DFT results

With r2SCAN+U, we obtain for CrCsP2O7 (P21/c, monoclinic) a lattice vibrational free energy at 50 K of 90 meV per atom, a lattice vibrational free energy at 100 K of 88 meV per atom, a lattice vibrational free energy at 200 K of 79 meV per atom, a lattice vibrational free energy at 298 K of 64 meV per atom, a lattice vibrational free energy at 600 K of -14 meV per atom and a lattice vibrational free energy at 1000 K of -169 meV per atom.
Calculations on Ta3Se4 (P63/m, hexagonal) with r2SCAN yield a lattice vibrational free energy at 50 K of 29 meV per atom, a lattice vibrational free energy at 100 K of 26 meV per atom, a lattice vibrational free energy at 200 K of 6 meV per atom, a lattice vibrational free energy at 298 K of -24 meV per atom, a lattice vibrational free energy at 600 K of -160 meV per atom and a lattice vibrational free energy at 1000 K of -400 meV per atom.